formula & symmetry & case & functional & remark & harmonic average of the effective mass of holes over crystal directions [m_0] \\
\hline
SnWO5 & Pmc2_1 & -1.6% (100) biaxial strain & GGA-PBE & doubtful & 4.029 \\